| Formula | Space group | Functional | Remark | Energy relative to the composition-weighted average of CsPS3 and CsPO3 in their Immm forms [meV per atom] |
|---|---|---|---|---|
| Cs2P2S5O | Imm2 | B1WC | doubtful: it includes the strain energy of another functional's geometry | -7.561 |
| Cs2P2SO5 | Imm2 | PBEsol+D3(BJ) | doubtful: the cell and its end members may not have kept one structure | 35.85 |
| CsPSO2 | Immm | B1WC | doubtful: it includes the strain energy of another functional's geometry | 82.45 |